DFT results

Task: estimate the r2SCAN+rVV10 result for BaInGe2Se6 (C2/c, No. 15).
Answer: E_form -0.76 eV atom⁻¹

Q: What does r2SCAN+U+rVV10 give for rubidium thallium nickel bromide (RbTlNiBr4) (P21/m, No. 11)?
A: The E_form is -1.08 eV atom⁻¹.

Task: estimate the r2SCAN result for ordered SrMg0.5Zn1.5 (Imm2, No. 44).
Answer: E_form -0.16 eV atom⁻¹

Q: What does r2SCAN+rVV10 give for Rb2CeP2S7 (C2, No. 5)?
A: The E_form is -1.22 eV atom⁻¹.

Task: estimate the r2SCAN result for Sc4Ag3In (R-3m).
Answer: E_form -0.34 eV atom⁻¹

Task: estimate the r2SCAN+U result for MoP4O12 (C2/c, No. 15).
Answer: E_form -2.26 eV atom⁻¹

Q: What does r2SCAN+rVV10 give for Ca4SnBiH (Cmcm)?
A: The E_form is -0.87 eV atom⁻¹.

Task: estimate the r2SCAN result for Y2Mg2Pd3 (C2/m).
Answer: E_form -0.71 eV atom⁻¹